DFT results

Compound	Symmetry	Case	Method	Remark	Calculated band-gap energy [eV]	observed
Ti3TaW4	Cmm2	(100) surface, 6.3 Å film	DFT-HSE06	-	0.0	-
TaCs2Br2Cl2I2	Fmmm	-	DFT-PBEsol	doubtful: a missing or small moment may come from starting with too little spin, or none	0.0	-
GaSF	Pnnm	sheet, 1 layer	HSE06+D3	-	5.1	-
IrLaGe2	-	slab cut parallel to the (001) plane, thickness ~9 Å, Pt replacing the outermost Ir atoms	DFT-HSE06	-	0.0	-
wakefieldite (VYO4)	-	-	DFT-HSE06	-	4.6	band gap 3.7 eV (host lattice of activated phosphor)
(10-10)-oriented LuNaO2 surface	R-3m	3.8 Å thick film	DFT-PBEsol	-	0.4	-
CuRhYLa	-	slab cut parallel to the (110) plane, ca. 10 Å thick	HISS	-	0.0	-
LuScCu2O2Se2	P4mm	-	DFT-HSE06	-	2.3	-